With r2SCAN, we obtain for an O atom (neighbours Ga at 1.88 Å (which has 4 O), Ga at 1.89 Å (4 O), Ga at 2.01 Å (4 O); 2.16 Å from the defect) at an O vacancy holding one H (charge +1; as H on metal; the missing O was bonded to 2 In and 2 Ga; nearest metals Ga at 1.8 Å, In at 2.1 Å, Ga at 2.3 Å, In at 2.5 Å and In at 3.6 Å) in amorphous InGaZnO4 (cooled at 270 K/ps) (remark: such values missed their lab check; a learned potential made the glass) a ¹⁷O quadrupolar coupling constant C_Q of 5.72 MHz and an asymmetry parameter of the nuclear quadrupole interaction of 0.38.